Formula, Symmetry, System, Method, Remark, Result
tetragonal Y₂Pt₅Si₂, P4/mmm, "point defect V_Pt⁰ (next to 2 Si), 36 atoms/cell", r²SCAN-L, -, mean density of states in a window of roughly ±0.4 eV centred on EF 0.380 states/eV per atom
trigonal RaAlSiH, P3m1, -, SCAN, -, strong-absorption onset (α = 10 μm⁻¹) 1.562 eV; R(589 nm) 42.26 %; real part of the complex refractive index at 589 nm 4.340; extinction coefficient at 589 nm 1.244; real part of the complex refractive index at 193 nm 0.954; extinction coefficient at 193 nm 1.719
Na3BrI2, I4/mmm, "(110) surface, 15.7 Å film", WC, doubtful: it includes the strain energy of another functional's geometry, E_surf 0.12 J m-2
orthorhombic ordered Mg₀.₅Cd₀.₂₅Zn₀.₂₅Te, Amm2, "point defect V_Te⁰ (next to 1 Cd, 2 Mg and 1 Zn), 48 atoms/cell", HSE06, doubtful, calculated maximum bandgap in the neighbourhood of the Fermi energy 2.217 eV; calculated HOMO-LUMO energy gap ΔEHL 2.217 eV
trigonal SrRhO₆At, P312, "point defect Atᵢ⁰, 27-atom simulation cell, with respect to the elemental phases", r²SCAN, -, formation energy 4.23 eV
Cs2PdTe2, Immm, -, rMS-RPBEl, -, electron band mass 0.68 mₑ
orthorhombic Y₄PtAl₃, Pmm2, "point defect V_Al⁰ (site 2 of 3), 32-atom simulation cell, with respect to the elemental phases", PBEsol, -, formation energy 1.84 eV
monoclinic CuSn₂GaO₄, C2/m, "point defect N_O (next to 1 Ga and 3 Sn), substituted fraction x = 1/16", r²SCAN+rVV10, -, energy of substitution 3.41 eV
rhombohedral ordered In₀.₂₅Ga₀.₇₅As₀.₇₅Sb₀.₂₅, R3m, "point defect Sn_Ga (site 1 of 3), substituted fraction x = 1/12", PBEsol, -, mean density of states in a window of roughly ±0.4 eV centred on EF 0.173 states/eV per atom
Ca2ScBiO6, P21/c, -, PBEsol, -, ΔEf -2.53 eV/atom
In5GaSe3S3, Cm, "sheet, 1 layer", MACE-MPA-0+D3(BJ) (machine-learned potential), -, cleavage energy Ecl 0.29 J m-2
monoclinic PtPdIn(010) surface, C2/m, thickness t = 6.2 Å, r²SCAN, -, mean nearest-neighbour (NN) spacing 2.737 Å; height difference between the highest and lowest nuclei in the film 4.338 Å; smallest interatomic separation 2.725 Å
Pt5SSe4Te5, P3m1, "Br substituting for Se (site 4 of 4), 1 in 12", r²SCAN+D3(BJ), -, mean density of states in a window of roughly ±0.4 eV centred on EF 0.372 states/eV per atom
tetragonal Ta₂NbRu₃(110) surface, P4/mmm, thickness t = 4.3 Å, PET-MAD-S 1.6 (machine-learned potential), -, E_surf 2.51 J m-2
orthorhombic AuIn₃(100) surface, Pmmn, thickness t = 10.4 Å, TM, -, work function 3.96 eV
CsBC2F8, P21/m, "(010) surface, 11.3 Å film", PBEsol, -, electron affinity χ 1.16 eV
orthorhombic TiNiGeSi(100) surface, Pmn2₁, thickness t = 7.7 Å, r²SCAN, -, mean nearest-neighbour (NN) spacing 2.406 Å; height difference between the highest and lowest nuclei in the film 6.154 Å; smallest interatomic separation 2.277 Å
tetragonal LaHfRh₂, P4/mmm, -, PET-MAD-S 1.6 (machine-learned potential), -, ΔEf -0.86 eV/atom
monoclinic Cs₂CdSbH, P2₁/m, -, PBEsol, -, average volume per atom 36.8 Å^3/atom
InGa4P4As, Cm, "Si substituting for Ga (site 3 of 4), 1 in 12", SOGGA11, doubtful: it includes the strain energy of another functional's geometry, energy of substitution 1.08 eV
Ruddlesden-Popper Sr2TiO4, I4/mmm, "Co substituting for Ti, 1 in 5", MS0, doubtful: it includes the strain energy of another functional's geometry, energy of substitution 6.88 eV
triclinic AgAu₅, P1̄, -, r²SCAN, -, average volume per atom 17.5 Å^3/atom
tetragonal H₄NI, P4/nmm, "nanosheet, 2-layer slab", r²SCAN+D3(BJ), -, cleavage energy Ecl 0.38 J m-2
monoclinic CuHgF₅, C2/m, "point defect Zn_Cu, substituted fraction x = 1/4", PBEsol, -, energy of substitution -1.80 eV